According to LDA, Rh4AlGaSi4 [C2/m] (remark: doubtful: it includes the strain energy of another functional's geometry) has a ΔH_mix relative to Rh2AlSi2 (P-3m1) and Rh2GaSi2 (P-3m1) of 0.201 meV per atom.